Computed values

compound  symmetry  system  measured  method  remark  surface energy [J/m²]
HfY2N3  P-3m1  (11-20) slab, 10.0 Å slab  -  hybrid DFT (HSE06)  doubtful: it includes the strain energy of another functional's geometry  2.5
AlPt2Sc3  Immm  (100) slab, 7.1 Å slab  -  HISS+SOC  doubtful: it includes the strain energy of another functional's geometry  1.5
Ca2CdAsSb  Cmc21  (100) surface, 4.4 Å film  -  DFT (r2SCAN)  -  0.7
CuAg  P2_1/m  (001) slab, 12.0 Å slab  -  PET-OMat-S (machine-learned potential)  -  1.0
Ru2RhAl3  P-3m1  (10-10) surface, 14.6 Å film  -  DFT (PBEsol)  -  2.9
CdPb2SeTe2  C2/m  (100) slab, 13.0 Å slab  -  HISS  doubtful: it includes the strain energy of another functional's geometry  0.2
NiZr2AsP  P6_3/mmc  (11-20) slab, 5.7 Å slab  -  DFT (r2SCAN)  -  1.9
Cu3AgTi2  P3m1  (11-20) slab, 8.1 Å slab  -  MACE-MPA-0 (machine-learned potential)  -  1.1
FeCoScGe2  I-4m2  (100) slab, 3.9 Å slab  -  HISS  doubtful: it includes the strain energy of another functional's geometry  0.7
TiRuRhAl  F-43m  (110) surface, 10.6 Å film  -  DFT (PBEsol)  -  2.7
Al2Th2C3  Pnnm  (010) slab, 5.8 Å slab  -  DFT (PBEsol)  -  2.0
cadmium(II) oxide (CdO)  I4/mcm  (100) slab, 7.6 Å slab  CdO (Fm-3m): mean surface energy = 0.5 J/m² (rough surface enthalpy from heat of dissolution of powder, heat of solution calorimetry)  DFT-LDA  -  0.7
Ni2Ti  P6_3/mmc  (10-10) slab, 12.2 Å slab  -  PET-OMat-S (machine-learned potential)  -  2.2
CaLa2Pd2  P4/mbm  (100) surface, 11.9 Å film  -  DFT (r2SCAN)  -  0.9
ScY3Mg2  P4/mmm  (101) slab, 13.9 Å slab  -  DFT (r2SCAN)  doubtful: the cells may differ in a second way, such as a distortion that only some of them made, so their differences needn't come from the stated change  1.1
AuGa  Pnma  (110) surface, 4.7 Å film  -  DFT-LDA  doubtful: it includes the strain energy of another functional's geometry  1.1
NiAs-type BaO  P63/mmc  (11-20) surface, 11.2 Å film  -  DFT (r2SCAN)  -  0.7
Al4N2PAs  P3m1  (11-20) slab, 8.8 Å slab  -  DFT (r2SCAN)  -  0.2
Mo8Ti  C2/m  (010) slab, 8.8 Å slab  -  DFT (r2SCAN)  -  3.0
In3NAsSb  Cm  (010) surface, 6.1 Å film  -  hybrid DFT (HSE06)  doubtful: it includes the strain energy of another functional's geometry  0.5
Cu8Pt2Rh  C2/m  (100) slab, 12.7 Å slab  -  DFT (r2SCAN)  -  2.1
dinickel boride (Ni2B)  Fm-3m  (111) slab, 8.3 Å slab  -  DFT-LDA  doubtful: it includes the strain energy of another functional's geometry  2.3
Hg3BeTe4  I-42m  (100) slab, 9.4 Å slab  -  PET-OMAD-S (machine-learned potential)  -  0.4
AlGaPd  I4mm  (100) slab, 10.0 Å slab  -  HISS  doubtful: it includes the strain energy of another functional's geometry  1.1
NiPtF2  R-3m  (11-20) slab, 8.4 Å slab  -  PET-OMat-S (machine-learned potential)  -  0.6
Sn3GaPt2Ca2  Cm  (010) slab, 8.7 Å slab  -  hybrid DFT (HSE06)  doubtful: it includes the strain energy of another functional's geometry  0.9
NiBa2O4  I4/mmm  (001) slab, 12.9 Å slab  -  OFR2  doubtful: it includes the strain energy of another functional's geometry  0.4
YAgCu  I4mm  (110) surface, 10.0 Å film  -  DFT (PBEsol)  -  1.1
Ti2Ba3O6  I4/mmm  (101) slab, 3.9 Å slab  -  SevenNet-l3i5 (machine-learned potential)  -  0.4
MoTiN2  P-3m1  (10-10) slab, 4.9 Å slab  -  DFT (PBEsol)  -  2.1
Sc2S2Te  Immm  (010) slab, 7.6 Å slab  -  DFT (r2SCAN)  -  0.4
CrMoW2N4  P-6m2  (11-20) slab, 7.0 Å slab  -  DFT (r2SCAN)  -  2.4